DFT-r2SCAN predicts that a single interstitial Mn atom in a-SiO2 (charge state +2, averaged over the lowest-energy site in each cell) (remark: this method missed its lab check; a learned potential made the glass) has a NN distance around Mn of 2.08 angstrom. DFT-PBEsol gives substitutional Mn on the Rh site at the 1/2⟨110⟩ 60° dislocation in Rh (Fm-3m) (b = 1/2⟨110⟩, ξ ∥ ⟨110⟩, (111) glide plane, defect repeated periodically every 8.0 Å along the line) a shortest bond length of Mn at the dislocation core of 2.51 angstrom, a Löwdin charge on Mn at the dislocation core of 0.48 e, a Hirshfeld-projected atomic moment of manganese at the dislocation core of 2.49 μ_B, a distance from the dislocation core center to the most stable site of 3.1 angstrom and an excess Voronoi cell volume at its preferred segregation site in the solute-free core of -2.5 %.